DFT results

## organosilicate glass (SiCOH) with CH2 as a quarter of its bridges (modelled as Si32C16O48H32), reaction Si-O + NH3 → Si-NH2 + H-O of one molecule with one Si-O bond, at one 1.62 Å bond picked as typical, with the attacked Si bonded to 4 O, and the leaving O to 2 Si at an angle of 144° to the bond
r2SCAN on r2SCAN+rVV10 geometries results
remark: the same calculation in r2SCAN+rVV10 missed its lab check on reaction energies; the glass is a bond-switching model
Δ_rE relative to the infinitely separated molecule and glass, negative if exoergic: 1.37 eV

## uncharged aqueous species [Ni(C7H4O3)(H2O)4], octahedral, triplet, ligand bound by 1 carboxyl O and 1 phenolic O; ligand, in any protonation state: salicylate
B3LYP-D4/C-PCM with 12 explicit outer waters results
mean coordination bond length ⟨Ni–O(carboxyl)⟩: 2.026 angstrom
mean bond length from Ni to the ligand's phenolic O: 2.036 Å
Ni–water bond distance (avg.): 2.131 angstrom
number of hydrogen bonds accepted from the solute by outer-shell water molecules: 8
H-bond count with outer waters (solute as acceptor): 8

## t-phase ZrO2 (P42/nmc) with 3.12% Sr (cation-site basis) and 1.56% compensating O vacancies (O-site basis), Zr31SrO63 SQS supercell, one configuration, matched to the polar phase's (111) plane at -3% biaxial strain, own lowest-energy orientation
DFT (PBEsol) results
remark: not checked against measurements; the tetragonal cell is distorted, and is tetragonal only on average
shortest axis of the pseudocubic unit cell: 5.125 angstrom
pseudocubic lattice parameter b_pc, with a_pc ≤ b_pc ≤ c_pc: 5.130 angstrom
largest pseudocubic lattice parameter: 5.265 angstrom

## net ALD reaction Rh(CH2CHCH2)(CO)2 (g) + 1/4 H2O (g) → Rh (s) + 11/12 CH3CHCH2 (g) + 9/4 CO (g)
ωB97M-V with measured sublimation enthalpies results
remark: this method missed its lab check
enthalpy change of the reaction at 298 K: -0.14 eV